First-principles data

Formula	Space group	Theory	Result
HgC₄N₂H₄Br₂	C2/m, monoclinic	HSE06	theoretical electronic band gap 3.14 eV
NaBa₃BiO₆	R3̄c, rhombohedral	the study of doping limits (r2SCAN, against HSE06's band edges)	depth of the n-type pinning level below the bottom of the conduction band -0.06 eV; p-type dopability limit above the valence band edge 0.91 eV